HSE06 predicts that the (10-3) surface of C9H4FeN2O4 (P21/c) (ending in O (out of ON) over H, C (out of FeC2ON), half a plane of C4O2H2, FeCON (out of FeC2ON), C2OH, ON, C6H2, N (out of ON) and C2OH, from the bulk band edges) has an ionisation energy of 6.26 eV. HSE06 gives the (100) facet of AlMgO5P (P2_1/c, no. 14) (outermost layer Mg, subsurface O, from the bulk band edges) an ionisation energy of 9.61 eV. r2SCAN gives the (010) facet of O-form diphosphorus pentoxide (outermost layer half a layer of O, subsurface O and P, from the bulk band edges) an ionisation energy of 10.37 eV. HSE06 predicts that the (001) facet of Br2Ca3Cu2O4 (I4/mmm, no. 139) (outermost layer Br, subsurface Ca, from the bulk band edges) has an ionisation energy of 7.07 eV. HSE06 predicts that the (101) facet of Ga2O6Sr3 (I4/mmm, no. 139) (outermost layer GaO, subsurface O, from the bulk band edges) has an ionisation energy of 5.47 eV. HSE06 gives the (10-10) facet of cesium magnesium bromide (CsMgBr3) (P6_3/mmc, no. 194) (outermost layer CsBr, subsurface 2 Br, from the bulk band edges) an ionisation energy of 6.46 eV. r2SCAN gives the (110) surface of Zn2GeSiAs4 (I-4) (ending in ZnSiAs2 over ZnGeAs2, from the bulk band edges) an ionisation energy of 5.17 eV. r2SCAN predicts that the (001) facet of Au2MgO4Pt (P2/m, no. 10) (outermost layer 2 Au, subsurface 2 O, from the bulk band edges) has an ionisation energy of 5.13 eV. HSE06 predicts that the (10-2) facet of K2Co(CO3)2·4H2O (P2_1/c, no. 14) (outermost layer H, subsurface K, from the bulk band edges) has an ionisation energy of 5.47 eV. r²SCAN+rVV10 predicts that the (100) facet of BeHg2Te3 (Cmc2_1, no. 36) (outermost layer Hg, subsurface Te, from the bulk band edges) has an ionisation energy of 5.07 eV. r2SCAN gives the (100) facet of Lu2O4Zn (C2/m, no. 12) (outermost layer O, subsurface O and Lu, from the bulk band edges) an ionisation energy of 6.59 eV. r²SCAN+rVV10 predicts that the (10-11) facet of GdRbS2 (R-3m, no. 166) (outermost layer half a layer of Rb, subsurface S, from the bulk band edges) has an ionisation energy of 4.54 eV. HSE06 predicts that the (10-12) surface of cinnabar-type HgSe (P3221) (ending in Se over Hg, from the bulk band edges) has an ionisation energy of 5.94 eV. As measured, HgSe (F-43m) has an ionisation energy of 5.8 eV (photoelectric threshold). r2SCAN gives the (101) facet of Bi2O7Y2 (P2_1, no. 4) (outermost layer 3 O, subsurface Bi, BiO2, BiO, YO2, BiO, Y, YO2 and YO3, from the bulk band edges) an ionisation energy of 5.87 eV. HSE06 predicts that the (011) facet of Zn3(HPO4)(SeO3)2·H2O (P-1, no. 2) (outermost layer ZnHSe, subsurface O, from the bulk band edges) has an ionisation energy of 7.76 eV. HSE06 gives the (100) facet of SrCu(OH)4·H2O (P2/c, no. 13) (outermost layer H, subsurface H and O, from the bulk band edges) an ionisation energy of 6.03 eV. HSE06 gives the (103) facet of B2C2Ca (I4/mcm, no. 140) (outermost layer BC, subsurface Ca, from the bulk band edges) an ionisation energy of 4.01 eV. r2SCAN gives the (001) facet of LaO9Ta3 (C2/m, no. 12) (outermost layer La2O3, subsurface 6 O, from the bulk band edges) an ionisation energy of 4.70 eV. r2SCAN predicts that the (001) facet of SZO (SrZrO3) (Cmcm, no. 63) (outermost layer Sr2O2, subsurface O, from the bulk band edges) has an ionisation energy of 4.30 eV. HSE06 gives the (10-10) facet of wurtzite magnesium selenide (outermost layer MgSe, subsurface MgSe, from the bulk band edges) an ionisation energy of 6.92 eV. HSE06 predicts that the (001) facet of defect chalcopyrite zinc gallium telluride (outermost layer half a layer of Ga, subsurface 2 Te, from the bulk band edges) has an ionisation energy of 5.28 eV. r2SCAN gives the (010) facet of ordered Sr0.75Ca0.25CuO2 (Pmmm, no. 47) (outermost layer Sr3CaO4, subsurface Cu4O4, from the bulk band edges) an ionisation energy of 2.80 eV. r2SCAN gives the (110) facet of Mn2S4Sn (Cmmm, no. 65) (outermost layer half a layer of MnSn, subsurface 2 S, from the bulk band edges) an ionisation energy of 5.58 eV. HSE06 gives the (110) facet of half-Heusler BiNiSc (outermost layer BiNiSc, subsurface BiNiSc, from the bulk band edges) an ionisation energy of 3.77 eV. HSE06 predicts that the (110) facet of InO5SrTa (C2/c, no. 15) (outermost layer O, subsurface SrIn, O and O, from the bulk band edges) has an ionisation energy of 6.75 eV. r2SCAN gives the (010) surface of KLi3PbO4 (P-1) (ending in K over O, from the bulk band edges) an ionisation energy of 4.51 eV. HSE06 predicts that the (001) facet of O8TaTi3 (P2, no. 3) (outermost layer 2 O, subsurface Ta, from the bulk band edges) has an ionisation energy of 4.16 eV. HSE06 predicts that the (011) facet of lithium manganese phosphate (LiMnPO4) (Cmcm, no. 63) (outermost layer Li, subsurface 4 O, P and 2 Mn, from the bulk band edges) has an ionisation energy of 5.93 eV. HSE06 predicts that the (100) facet of F2MnO (P2_1/c, no. 14) (outermost layer O, subsurface O, from the bulk band edges) has an ionisation energy of 6.82 eV. r2SCAN predicts that the (010) facet of Bi4MnS7 (C2/m, no. 12) (outermost layer Bi4MnS7, subsurface Bi4MnS7, from the bulk band edges) has an ionisation energy of 5.16 eV. r²SCAN+rVV10 predicts that the (001) facet of ordered GaSb0.75As0.25 (I-42m, no. 121) (outermost layer half a layer of Sb, subsurface 2 Ga, from the bulk band edges) has an ionisation energy of 4.82 eV. HSE06 predicts that the (1-20) surface of C2H10Ga2Ge4N2O12 (P-1) (ending in 2 O over 2 H, from the bulk band edges) has an ionisation energy of 8.49 eV.